isolated neutral Ar–Re diatomic system, putative electronic ground state; scalar-relativistic r2SCAN; energy of the next electron configuration found above the lowest (1.2 Å apart) 0.14 eV; energy of the next electron configuration found above the lowest (1.3 Å apart) 0.47 eV; energy of the next electron configuration found above the lowest (1.4 Å apart) 0.53 eV; energy of the next electron configuration found above the lowest (1.5 Å apart) 0.58 eV; energy of the next electron configuration found above the lowest (1.6 Å apart) 0.49 eV; energy of the next electron configuration found above the lowest (1.8 Å apart) 0.08 eV
isolated neutral Zn–Xe diatomic system, putative electronic ground state; scalar-relativistic r2SCAN; energy of the next electron configuration found above the lowest (0.9 Å apart) 0.81 eV
isolated neutral Zr–Ag diatomic system, putative electronic ground state; scalar-relativistic r2SCAN; energy of the next electron configuration found above the lowest (1.4 Å apart) 0.13 eV; energy of the next electron configuration found above the lowest (1.6 Å apart) 0.03 eV; energy of the next electron configuration found above the lowest (1.8 Å apart) 0.02 eV; energy of the next electron configuration found above the lowest (2 Å apart) 0.02 eV; energy of the next electron configuration found above the lowest (2.2 Å apart) 0.03 eV; energy of the next electron configuration found above the lowest (2.4 Å apart) 0.03 eV
isolated neutral He–Sb diatomic system, putative electronic ground state; scalar-relativistic r2SCAN; energy of the next electron configuration found above the lowest (0.1 Å apart) 0.71 eV; energy of the next electron configuration found above the lowest (0.125 Å apart) 0.81 eV; energy of the next electron configuration found above the lowest (0.15 Å apart) 0.83 eV; energy of the next electron configuration found above the lowest (1.8 Å apart) 0.21 eV; energy of the next electron configuration found above the lowest (2 Å apart) 0.45 eV; energy of the next electron configuration found above the lowest (2.2 Å apart) 0.91 eV